Computed values

Crystal; Space group; System; Method; Remark; Result
unpassivated clean InAs(110) surface; -; "reaction H2S(g) → SH* + H* (dissociative adsorption; SH goes to the In atom and H to the As atom) at two bonded surface atoms (bare In and bare As), 1.57 nm² cell"; ωB97M-V//r²SCAN+rVV10; r2SCAN+rVV10 missed its lab check on barriers; "activation barrier relative to the adsorbed state 1.19 eV; E_TS relative to separated reactants 0.47 eV; reverse barrier height E_b,rev 1.32 eV"
beta-silicon nitride; -; K incorporated on the Si sublattice (KSi), charge -3, K relaxed off the site, like an interstitial beside a vacancy, no free-carrier scattering, averaged over directions; PBEsol (partly with r²SCAN force constants) + T-matrix and Boltzmann transport; "the same calculation in r2SCAN missed its lab check on dopants that give free carriers; the defect's scattering is probably a little low; this method makes the pure crystal's conductivity far too high; a defect's relative effect may be much too large; rough, as a distortion around the defect is nearly unstable"; "threshold defect concentration (10% decrease in lattice thermal conductivity κ_lat, 300 K) 4.3e+18 cm⁻³; threshold defect concentration (50% decrease in lattice thermal conductivity κ_lat, 300 K) 5.4e+19 cm⁻³"
3C-SiC; F-43m; Mn on Si's site, 3C polytype, charge 0, spin 3/2, about Cs symmetry, nucleus: Mn with 4 C at 1.97 to 1.99 Å, part of the defect and with the most spin; PBEsol on HSE06 geometries; -; local spin population from Voronoi analysis 2.576 electrons
alpha-gallium nitride; -; pair made of Ca incorporated on the Ga sublattice and Zn incorporated on the Ga sublattice (CaGa–ZnGa), charge -1, spin 1/2, about Cs symmetry, nucleus: N with 2 Ga at 1.92 Å, 1 Zn at 2.03 Å and 1 Ca at 2.23 Å, with the most spin; HSE06; -; "isotropic part of the nitrogen-14 hyperfine tensor 28.1 MHz; ¹⁴N anisotropic hyperfine constant b (A∥ = a + 2b) 36.1 MHz; ¹⁴N nuclear quadrupole coupling constant 4.26 MHz; η_Q 0.30; local spin population from Voronoi analysis 0.770 electrons; s-projected spin magnetization within the atom's PAW sphere 0.020 electrons"
interstitial Si near the interface of HfO2/SiO2 on Si(001); -; 1.3 Å into the amorphous HfO2 from interface 2, the first interface of SiO2 with HfO2, bonded to 1 Hf + 3 O at charge +2, bonded to 3 O + 1 Si at charge 0, Fermi level at the VBM of Si, against Si; r²SCAN; "one site in one model; includes a wider rearrangement of the stack; its depth differs with its charge; not checked against measurements"; "formation energy of the +2 charge state 1.20 eV; formation energy of the +1 charge state 1.87 eV"
added Ir atom in a-La₂Si₂O₇; -; charge +1, mean over cells; r²SCAN+rVV10 on r²SCAN geometries; "not checked against measurements; a learned potential made the glass; a lower path may be missing"; energy barrier to migrate 10 Å from the most stable site 2.84 eV
Si-O bond breaking by H2O, with assistance from H₃PO₄, in the water-solvated SiF₃-OSi(OH)F₂ cluster model of SiO₂; -; 3 further explicit waters, etchant at 1 mol/L, associative path; ωB97M-V/SMD//B3LYP-D4; "this method missed its lab check; a lower path may exist"; "gas-phase electronic term ΔE‡_gas of the Gibbs energy of activation at 25 °C 43.1 kJ mol⁻¹; continuum solvation contribution to ΔG‡ at 25 °C 1.9 kJ mol⁻¹; zero-point correction to the Gibbs free energy barrier at 25 °C 2.3 kJ mol⁻¹; thermal contribution to the activation enthalpy (excluding zero-point energy) at 25 °C -3.1 kJ mol⁻¹; ΔG‡ − ΔH‡ at 25 °C (entropic term, −TΔS‡) 5.9 kJ mol⁻¹"
gas-phase protolysis Ru(Me-amd)2(CO)2 + N2H4 → Ru(Me-amd)(NH2NH)(CO)2 + HMe-amd; -; HMe-amd: N,N'-dimethylacetamidine, Me-amd: N,N'-dimethylacetamidinate; ωB97M-V//ωB97X-D3(BJ); this method missed its lab check on transition metals' reaction enthalpies; "molar reaction enthalpy Δ_rH at T = 298 K 57.3 kJ mol⁻¹; ΔG_rxn (100 °C, 1 bar) 49.6 kJ mol⁻¹; ΔG_rxn (200 °C, 1 bar) 45.9 kJ mol⁻¹; ΔG_rxn (300 °C, 1 bar) 41.9 kJ mol⁻¹; ΔG_rxn (400 °C, 1 bar) 37.6 kJ mol⁻¹"
α-alumina; R3̄c; Ir incorporated on the Al sublattice (IrAl), charge +3, spin 3/2, about C3 symmetry; PBEsol on HSE06 geometries; -; "sum of Al atomic spin populations 0.06 electrons; sum of Ir atomic spin populations 1.34 electrons; sum of O atomic spin populations 1.60 electrons"
gas-phase dissociative ionization e⁻ + Ru(MeCp)(NH2) → Ru(NH2)⁺ + MeCp + 2 e⁻; -; -; CCSD(T)//ωB97X-D3(BJ); "not checked against measurements; a large triples correction"; thermodynamic threshold (T = 0 K) 12.19 eV
bare Si(100), with buckled dimers (p(2×2)); -; O atom (bonded to H and C) of intact adsorbed phenol, coverage 0.85 per nm²; PBEsol ΔSCF on r²SCAN+rVV10 geometries; -; O 1s core ionization energy (relative to the vacuum level of the surface with no adsorbate, calibrated using one experimental peak) 538.31 eV
reaction cyclo[C(CH3)N(CH3)SiH2N(CH3)]* → SiH2N(C(CH3)(NCH3))(CH3)* on Ni/Si-terminated NiSi(010) (axes b < a < c); -; -; rev-vdW-DF2; not checked against measurements; Δ_rE for separately adsorbed species -0.09 eV
single Hf-for-Mo substitution 2.3 Å deep in the Mo/Si-terminated (110) slab of tetragonal MoSi₂; -; -; BEEF-vdW on rescaled rev-vdW-DF2 geometries; the same calculation in rev-vdW-DF2 missed its lab check on pure metals; "substitutional energy of Hf at the Mo site (μ_Hf and μ_Mo from the pure solids) 0.94 eV; E_segr from a like site at 4.6 Å depth to this site (negative if exothermic) -0.13 eV"
CCCHCHCHCC on Rh(100); -; -; rev-vdW-DF2; -; "q_Bader(ads) -0.91 e; ΔΦ (after minus before adsorption) at one adsorbate per 1.16 nm² -0.55 eV; highest unscaled harmonic adsorbate frequency ω_max 3051 cm^-1"
4-atom Al cluster on hydroxylated monoclinic HfO₂(1̄11), with 2.3 terminal OH and 2.3 bridging OH per nm²; -; lowest form found, unreacted with the surface; rev-vdW-DF2; the same calculation in r2SCAN+rVV10 missed its lab check; "energy per atom to break the cluster up completely into isolated adatoms on the surface 0.31 eV; excess energy per atom relative to the bulk metal 0.90 eV; cohesive energy per atom of the adsorbed cluster, including its bonding to the surface, vs. free atoms (positive = bound) 2.44 eV"
Hf/C co-substituted wurtzite Al₀.₆₇Sc₀.₃₃N (4.17% of cation sites Hf, 4.17% of anion sites C); -; stress-free, one quasi-random Al30Sc16Hf2C2N46 cell, lowest unconstrained path found for polarization reversal in 48 formula units; r²SCAN+rVV10; -; "transition-state cell volume normalised by the number of cation sites 23.28 Å^3; c/a ratio at the saddle point 1.432; computed band gap E_g (at the transition state) 1.98 eV"
oxygen vacancy with 2 incorporated hydrogen atoms near the interface of amorphous HfO₂ on amorphous SiO₂; -; 1.5 Å into the amorphous SiO2 from interface 1; HISS; "one site in one model; a metastable level in HSE06; includes a wider rearrangement of the stack; the same calculation in HSE06 missed its lab check"; E(+1/0) − E_V, with E_V of amorphous HfO₂ 2.67 eV
amorphous porous organosilicate (SiCOH) with a 2:3 molar ratio of methyl groups to silicon (Si₂₇C₁₈O₄₅H₅₄ structural model); -; reaction Si-O + CH3OH → Si-OCH3 + H-O of one molecule with one Si-O bond, mean over 3 typical bonds; r²SCAN+rVV10; "this method missed its lab check on reaction energies; the glass is a bond-switching model"; reaction energy relative to the gas-phase molecule and the pristine glass (negative = exothermic) 0.08 eV
zincite (zinc oxide); -; Mo incorporated on the Zn sublattice (MoZn), charge +3, 1 unpaired electron; r²SCAN; -; off-center displacement of Mo 0.27 Å
product complex for the gas-phase ligand-exchange reaction InF₃ + SiCl₄ → InClF₂ + SiCl₃F; -; singlet; r²SCAN-D4//ωB97X-D3(BJ); not checked against measurements; enthalpy change from the free reactants at 298 K -151.4 kJ mol⁻¹
a-Ga-Zn-O (cation ratio Ga:Zn = 5:1); -; "O atom (bonded to 2 Ga and 1 Zn; 3.73 Å from the defect) at interstitial H (charge +1; as a hydroxyl; nearest metals Ga at 2.4 Å, Ga at 2.5 Å, Ga at 2.5 Å, Zn at 3.0 Å and Ga at 3.1 Å)"; r²SCAN; "such values missed their lab check; a learned potential made the glass"; "¹⁷O quadrupole coupling constant (C_Q) 5.81 MHz; asymmetry parameter η of the electric field gradient tensor 0.24"
originally pristine α-quartz SiO₂(0001) siloxane surface that has adsorbed 7.0 HBr per square nanometer; -; 1.44 nm² cell; HSE06//r²SCAN+rVV10; a rebuilt layer, which a real surface needn't reach; surface-modification-induced change in vacuum level relative to the electrostatic potential at the slab center -0.60 eV
(O₂)_i in low-density a-InGaZnO₄ (ρ = 5.53 g cm⁻³); -; mean over sites beside voids; r²SCAN; "a learned potential made the glass; not checked against measurements; it may sooner change its charge at most sites; a lower hop is often missed; one hop doesn't show how mobile it is"; E_mig of the lowest-barrier single jump of O₂ at q = 0 1.43 eV
adatom of H on free-standing monolayer WSe2 (2H) under 2% biaxial compression; -; -; r²SCAN+rVV10; -; ground-state charge for electron chemical potential at midgap 0.00 e